{"compound": "Cu", "space_group": "Fm-3m", "system": "pair of substitutional Mo and Ti atoms on the Cu sublattice, 108-site supercell, 4.41 Å apart, on lattice sites 4.37 Å apart, sharing 2 host neighbours", "method": "r²SCAN", "closest Ti-Cu contact [Å]": 2.56, "distance of the titanium atom from its nominal lattice position [Å]": 0.02}